DFT results

Within ωB97M-V//r2SCAN+rVV10, the reaction OH* + EtOH → OEt* + H2O (EtOH = ethanol) on amorphous WO3 with 4.1 OH/nm² (model of the native oxide on W) (1.46 nm² of surface per supercell) (remark: r2SCAN+rVV10 missed its lab check on barriers; one patch of a glass that a learned potential made) is found to have an activation barrier relative to the adsorbed state of 1.41 eV and a transition-state energy relative to the separated reactants of 0.53 eV.